HSE06+BSE run on CuAu-ordered Ga₀.₅Al₀.₅N, under 6 GPa pressure finished: refractive index at 589 nm including excitonic effects = 2.319
HSE06+BSE run on ordered Na₀.₅Li₁.₅SrS₂ in Cm, no. 8, in the unit cell of NaLi₃Sr₂Se₄ finished: refractive index at 589 nm including excitonic effects = 2.280